- amorphous oxide with a metal composition of In:Ga:Zn = 1:1:2, O atom (bonded to 2 In and 2 Zn at 2.03 to 2.32 Å), defect-free, quenched sample 4: HSE06 on r2SCAN geometries (remark: such values missed their lab check; a learned potential made the glass; the sign means little, as η is near 1) oxygen-17 quadrupolar coupling C_Q 2.30 MHz
- pristine m-HfO₂(001), ordered monolayer of the phosphonic acid C12H27O3P (R-PO(OH)2 → RPO3H* + H*, R = dodecyl, H* on a surface anion), 2.53 molecules per nm², 2 per cell: rev-vdW-DF2 (remark: protons moved, so the layer isn't quite the equation's product; includes a rearrangement of the surface) number of gauche dihedrals in the tail chains 0 per cell, mean number of surface anchoring bonds 4 per molecule, mean bond length between adsorbate O and surface Hf 2.25 Å
- SiOCH, modeled as methylated amorphous SiO₂ with 2.8 Si-CH₃ and 1.4 OH per nm², reaction O-H* + SiH3Me → O-SiH2Me* + H2 (SiH3Me = methylsilane), 1.45 nm² cell: rev-vdW-DF2//r2SCAN+rVV10 (remark: r2SCAN+rVV10 missed its lab check on barriers; one patch of a glass that a learned potential made; the slab may have a lower form) reaction barrier from the adsorbed state 1.63 eV, ETS − E(separated reactants) 1.22 eV
- bare (111)-oriented rhodium surface, surface Rh atom (bonded to 9 Rh, and to 2 C of the adsorbate; 0.1 Å above the adsorbate-free surface's top heavy atom; one of 2 alike) beside intact adsorbed pyridine, coverage 1.01 per nm²: RPBE ΔSCF on r2SCAN+rVV10 geometries (remark: its lab check passed, but had no case like this) Fermi-referenced Rh 3d5/2 XPS binding energy calibrated to a single measured peak 307.11 eV, binding energy offset of the rhodium 3d5/2 photoemission peak from the substrate's own peak -0.11 eV
- Ge-I, Re at a substitutional site (Re_Ge), with the pure elements as reservoirs: DFT-HSE06 (remark: an unsure finite-size correction; a hybrid suits this metal reservoir poorly; not checked against measurements) E_form (EF at midgap) 2.88 eV, preferred defect charge q with the electron chemical potential at mid-gap -1 e, defect formation energy of the 0 charge state for EF at the valence band edge 3.16 eV, defect formation energy of the -1 charge state for EF at the valence band edge 3.26 eV
- amorphous In-Ga-Zn oxide (In:Ga:Zn = 1:3:6), Ga atom (neighbours O at 1.75, 1.76 and 1.77 Å; nearest metal Zn at 3.01 Å; 2.41 Å from the defect) at an O vacancy (charge +2; the missing O was bonded to 2 Ga and 2 Zn; nearest metals Zn at 2.4 Å, Ga at 2.4 Å, Zn at 2.5 Å, Ga at 3.0 Å and Zn at 3.1 Å): HSE06 ΔSCF on r2SCAN geometries (remark: not checked against measurements; a learned potential made the glass; without the cell's charged background, about 0.2 eV higher per unit of positive charge) ΔEB(Ga 2p) with respect to the pristine-film Ga average 0.93 eV
- interstitial molecular O₂ in amorphous In-Ga-Zn-O with In:Ga:Zn of 5:1:6, at a site beside a void where it rests at charge 0 as a triplet O2 molecule, with O bonded to Zn at 2.27 Å, and O bonded to no metal: HSE06 (relaxed in HSE06) (remark: a learned potential made the glass; not checked against measurements, and a related check on crystals missed; one site in one model) (0/2−) CTL below the CBM 0.55 eV, (0/−) CTL below the CBM 0.69 eV, (−/2−) CTL below the CBM 0.41 eV
- gas-phase dissociative ionization e⁻ + Ru(allyl)(CO)2 → Ru(CO)2 + allyl⁺ + 2 e⁻: ωB97M-V//ωB97X-D3(BJ) (remark: not checked against measurements) thermochemical threshold at 0 K 11.23 eV
- dissociative electron capture by gaseous Si(O)H to give SiH⁻ and atomic oxygen: r2SCAN-D4//ωB97X-D3(BJ) (remark: not checked against measurements) thermochemical threshold at 0 K 4.77 eV
- Ru(0001), with a quarter layer of O in hcp hollows (2×2), C atom (bonded to H, C and S, and to O of the surface) of intact adsorbed thiophene, coverage 0.99 per nm²: RPBE ΔSCF on r2SCAN+rVV10 geometries (remark: its lab check passed, but had no case like this; partly dissociated, with a bond stretched by over 18%; a bond of the surface opens) Fermi-referenced C 1s XPS binding energy calibrated to a single measured peak 285.63 eV
- gaseous Ti(OMe)4: PBE0-D3(BJ) dipole moment 0.08 D, HOMO level -7.65 eV, calculated HOMO-LUMO energy gap 7.07 eV, ZPVE 436.7 kJ mol⁻¹, standard molar entropy at 298 K 522 J/(mol K), harmonic frequency of the strongest IR band 1192 cm-1
- gas-phase reaction YCl2(NHtBu) → YCl2 + NHtBu: r2SCAN-D4//PBE0-D3(BJ) (remark: not checked against measurements) bond dissociation enthalpy at 298 K 381.1 kJ mol⁻¹
- unimolecular gas-phase decomposition of W(NH₂) to W + NH₂: B2GP-PLYP-D3(BJ)//ωB97X-D3(BJ) (remark: not checked against measurements; includes a large, rough spin-orbit shift; a ground state's spin is unsure) dissociation energy at 0 K 3.96 eV
- aqueous conversion of [Mg(HPO4)(H2O)5] (octahedral, singlet, ligand bound by 1 phosphoryl O, protonated at phosphoryl O) to [Mg(HPO4)(H2O)4] (octahedral, singlet, ligand bound by 2 phosphoryl O, protonated at phosphoryl O), balanced by liquid water; ligand, in any protonation state: phosphate: LC-ωPBE-D3(BJ)/SMD//B3LYP-D4 with no outer waters (remark: not checked against measurements) change in standard Gibbs free energy at 25 °C 6.6 kJ mol⁻¹
- gas-phase reaction Ru(MeCp)2 → Ru(cyclo[C(CH2)CHCHCHCH])(MeCp) + H: r2SCAN+rVV10//PBE0-D3(BJ) (remark: not checked against measurements) enthalpy change for the reaction at 298 K 359.7 kJ mol⁻¹
- beta-Si₃N₄, Fe interstitial (Feᵢ), charge 0, spin 1, about S6 symmetry, nucleus: Fe with 6 N at 2.47 to 2.48 Å and 6 Si at 2.77 Å, part of the defect and with the most spin: r2SCAN on HSE06 geometries spin-up minus spin-down electron count in the atom's Voronoi cell 2.188 electrons
- La-substituted Al₀.₇₅Sc₀.₂₅N in the layered hexagonal phase, kept flat, with La at 2.08% cation-site occupancy, stress-free, one quasi-random Al35Sc12LaN48 cell: r2SCAN+rVV10 effective coordination number of Al 4.5, average bond length of Al 1.971 Å, effective coordination number of Sc 4.8, average bond length of Sc 2.106 Å, effective coordination number of La 4.9, average bond length of La 2.298 Å
- K single atom + V_Se(top) in free-standing 1T-HfSe₂ monolayer, where it lands from below: r2SCAN+rVV10 (remark: this method missed its lab check) out-of-plane position relative to the sheet center plane -3.81 Å
- H interstitial near the o-HfO₂(100)/a-SiO₂ interface, 0.8 Å into the amorphous SiO2 from interface 2, bonded to 1 O at charge +1, bonded to 2 Hf at charge -1: TASK (remark: one site in one model; its depth differs with its charge; the same calculation in HSE06 missed its lab check) (+1/-1) charge transition level above the VBM of orthorhombic HfO₂ 4.09 eV
- amorphous In-Ga-O with In:Ga = 1:5, O atom (bonded to 1 In and 2 Ga; 2.48 Å from the defect) at interstitial H (charge -1; as H on metal; nearest metals Ga at 1.7 Å, In at 2.3 Å, Ga at 2.5 Å, In at 2.8 Å and In at 3.1 Å): LAK on r2SCAN geometries (remark: such values missed their lab check; a learned potential made the glass; usually not the lowest form at this charge) oxygen-17 quadrupolar coupling C_Q 5.05 MHz
- the gas-phase ligand exchange SiHCl3 + SiH3N(CH3)2 → SiCl3N(CH3)2 + SiH4: transition-state theory with Eckart tunneling on CCSD(T)//ωB97X-D3(BJ) (remark: not checked against measurements; part of the path wasn't followed, so the barrier may be higher) decadic logarithm of the reaction rate constant in cm³ per molecule per second at 100 °C in the high-pressure limit -28.2, decadic logarithm of the reaction rate constant in cm³ per molecule per second at 200 °C in the high-pressure limit -25.6, decadic logarithm of the reaction rate constant in cm³ per molecule per second at 300 °C in the high-pressure limit -23.9, decadic logarithm of the reaction rate constant in cm³ per molecule per second at 400 °C in the high-pressure limit -22.7
- amorphous InGaZnO4 (cooled at 270 K/ps), In atom (bonded to 5 O at 2.03 to 2.20 Å) (the lower in coupling of 2 such), defect-free, quenched sample 3: r2SCAN with semicore states (remark: such values missed their lab check, which had only other elements; a learned potential made the glass) ¹¹⁵In quadrupolar coupling constant C_Q -235 MHz
- δ-ZnCl2(100), reaction Zn(C2H5)2* → Zn vacancy + Zn(C2H5)2(g) at a top Zn atom (originally bonded to 4 Cl), 1.82 nm² cell: rev-vdW-DF2//r2SCAN+rVV10 (remark: not checked against measurements; a state may be metastable) desorption energy of the volatile etch product 1.21 eV
- NH₂ on clean AlN(10-10), coverage 1.08 per nm², intact: r2SCAN+rVV10 shortest adsorbate–surface N–Al distance 1.99 Å, largest change in N-H bond length on adsorption -0.011 Å